## alpha-Hf, (0001)-oriented surface, d_slab = 22.7 Å
GGA-PBE results
WF: 4.37 eV
lab value: Hf (hcp, P63/mmc): work function = 3.9 eV (photoemission)